r2SCAN with semicore states predicts that a Ga atom (bonded to 5 O at 1.89 to 2.03 Å) in amorphous GaZnO_x (Ga/Zn = 2/1) (defect-free, melt-quenched sample 3) (remark: such values missed their lab check; a learned potential made the glass) has a ⁷¹Ga QCC (C_Q) of -19.1 MHz.
HSE06 on r2SCAN geometries predicts that a Ga atom (bonded to 4 O; 2.33 Å from the defect) at an O vacancy with two H 3.9 and 4.1 Å away (charge 0; as two H on metals; the missing O was bonded to 3 Ga; the metals nearest to the vacant site are Ga at 2.1 Å, Ga at 2.1 Å, Ga at 2.8 Å, Ga at 2.9 Å and Ga at 2.9 Å) in amorphous InGaO_x (In/Ga = 1/5) (remark: such values missed their lab check; a learned potential made the glass; includes a lasting rearrangement of the glass; the sign means little, as η is near 1) has a ⁷¹Ga QCC (C_Q) of -23.6 MHz.
HSE06 on r2SCAN geometries predicts that a Ga atom (bonded to 4 O; to 5 O without the defect; 2.45 Å from the defect) at an O vacancy holding two H (charge 0; as two H on metals; the missing O was bonded to 2 Ga and 1 Zn; nearest metals Ga at 1.8 Å, Ga at 2.4 Å, Zn at 2.6 Å, Ga at 3.0 Å and Ga at 3.6 Å) in amorphous In-Ga-Zn oxide (In:Ga:Zn = 1:4:1) (remark: such values missed their lab check; a learned potential made the glass; includes a lasting rearrangement of the glass) has a ⁷¹Ga QCC (C_Q) of -25.9 MHz.
r²SCAN gives a Ga atom (bonded to 4 O; 3.36 Å from the defect) at interstitial H (charge +1; as a hydroxyl; nearest metals Ga at 2.4 Å, Ga at 2.4 Å, Ga at 2.5 Å, Ga at 2.9 Å and Zn at 3.1 Å) in amorphous GaZnO_x (Ga/Zn = 5/1) (remark: such values missed their lab check; a learned potential made the glass) a ⁷¹Ga QCC (C_Q) of 26.7 MHz and an EFG asymmetry parameter η of 0.28.
r2SCAN with semicore states predicts that a Ga atom (bonded to 5 O at 1.89 to 2.04 Å) in amorphous InGaO_x (In/Ga = 1/2) (defect-free, melt-quenched sample 3) (remark: such values missed their lab check; a learned potential made the glass) has a ⁷¹Ga QCC (C_Q) of 14.1 MHz.
LAK on r2SCAN geometries predicts that a Ga atom (bonded to 4 O at 1.80 to 1.90 Å) (the higher in coupling of 2 such) in a-Ga2O3 (defect-free, melt-quenched sample 8) (remark: such values missed their lab check; a learned potential made the glass) has a ⁷¹Ga QCC (C_Q) of 19.2 MHz.
LAK on r2SCAN geometries gives a Ga atom (bonded to 5 O at 1.81 to 2.07 Å) in amorphous Ga-Zn oxide (Ga:Zn = 1:1) (defect-free, quenched sample 4) (remark: such values missed their lab check; a learned potential made the glass) a ⁷¹Ga QCC (C_Q) of -17.4 MHz.